{"formula": "H-MoTe2 monolayer on a polar monolayer of CuBiP2S6", "case": "√3×√3 on 1×1 cells, rotated by 30°, the polar layer strained to fit", "xc": "r2SCAN+rVV10", "remark": "not checked against measurements", "biaxial strain of the CuBiP2S6 layer [%]": -2, "magnitude of the electrostatic potential step across a lone CuBiP2S6 layer on this lattice [V]": 0.275, "biaxial strain of the H-MoTe2 layer [%]": 0.00}